[r²SCAN] glassy Fe51Co23B26 (at.%) (remark: a learned potential made the glass): density = 7.511 g/cm3, average atomic coordination = 12.185, mean bond length ⟨d⟩ = 2.425 angstrom, formation energy per atom (E_form) = -0.014 eV per atom
[r2SCAN+rVV10] amorphous Sn52Si26Zn22 oxide (remark: a learned potential made the glass): cv (harmonic, 500 K) = 0.535 kJ/(kg K), cv (harmonic, 600 K) = 0.557 kJ/(kg K)
[r²SCAN] (Al2O3)0.587(SiO2)0.413 glass (remark: a learned potential made the glass): static dielectric constant = 6.946
[r2SCAN+rVV10] amorphous Al58Si28Ca14 oxide (remark: a learned potential made the glass): Cahill minimum lattice thermal conductivity at 300 K = 1.2 W m⁻¹ K⁻¹, Cahill-Pohl minimum thermal conductivity at high temperature = 1.5 W m⁻¹ K⁻¹, longitudinal sound velocity = 6.69 km s⁻¹, shear wave speed = 3.71 km s⁻¹